DFT results

OH on Si(111) whose top Si atoms each carry one Cl (adsorbed as the whole molecule, 0.87 per square nanometre) was studied in r2SCAN+rVV10, where its vacuum energy level shift on adsorption equals -0.22 eV and its absolute Hirshfeld spin moment of the adsorbate equals 0.09 μ_B.
Si2H6 on hydroxylated monoclinic HfO2(-111) with 2.3 terminal and 2.3 bridging OH per nm² (adsorbed as the whole molecule, 0.76 per square nanometre) was studied in r2SCAN+rVV10, where its vacuum energy level shift on adsorption equals 0.26 eV.